First-principles data

Nb3C2 (P4/mbm)
functional: DFT (PBEsol)
lowest optical phonon at the zone centre (negative if imaginary): 128.0 cm⁻¹

Fe7Ni3 (C2/m)
functional: MACE-MPA-0 (machine-learned potential)
lowest optical phonon at the zone centre (negative if imaginary): 93.92 cm⁻¹

monoclinic C$_{10}$H$_4$Br$_2$N$_4$S$_4$ (P2$_1$/c, no. 14), at p = 3 GPa
functional: r2SCAN+D3(BJ)
lowest optical phonon at the zone centre (negative if imaginary): 41.34 cm⁻¹

hexagonal Au$_5$Mo (P-62m, no. 189)
functional: SevenNet-l3i5 (machine-learned potential)
lowest optical phonon at the zone centre (negative if imaginary): 41.75 cm⁻¹

orthorhombic NiPtZr$_2$ (Amm2, no. 38)
functional: PET-OMat-S (machine-learned potential)
lowest optical phonon at the zone centre (negative if imaginary): 115.2 cm⁻¹

tetragonal In$_2$AlMnBa (P4/mmm, no. 123)
functional: DFT (PBEsol)
lowest optical phonon at the zone centre (negative if imaginary): 65.61 cm⁻¹

orthorhombic PdAg$_2$O$_2$ (Immm, no. 71)
functional: PET-MAD-S 1.6 (machine-learned potential)
lowest optical phonon at the zone centre (negative if imaginary): 18.97 cm⁻¹

tetragonal InPt$_5$Ge (P4/mmm, no. 123)
functional: hybrid DFT (HSE06)
lowest optical phonon at the zone centre (negative if imaginary): 67.23 cm⁻¹

rhombohedral C$_{12}$H$_{12}$CrO$_6$ (R3, no. 146), at p = 0.5 GPa
functional: PET-OMAD-S+D3(BJ) (machine-learned potential)
lowest optical phonon at the zone centre (negative if imaginary): 71.44 cm⁻¹

hexagonal Au$_3$YSi$_2$ (P6/mmm, no. 191)
functional: hybrid DFT (HSE06)
lowest optical phonon at the zone centre (negative if imaginary): -50.59 cm⁻¹

monoclinic Y$_2$Ge$_2$Te$_7$ (C2/m, no. 12)
functional: PET-OMAD-S (machine-learned potential)
lowest optical phonon at the zone centre (negative if imaginary): -69.53 cm⁻¹

rhombohedral InBN$_2$ (R3m, no. 160)
functional: optB88-vdW
lowest optical phonon at the zone centre (negative if imaginary): 140.6 cm⁻¹